Calculated properties

Compound, Functional, Shortest adsorbate-to-substrate N–Mo bond distance [Å], Longest C-H bond length in the adsorbate [Å], C–N bond length in the adsorbate [Å]
N(CH3)2 adsorbed on Mo(110), rev-vdW-DF2, 2.20, 1.11, 1.48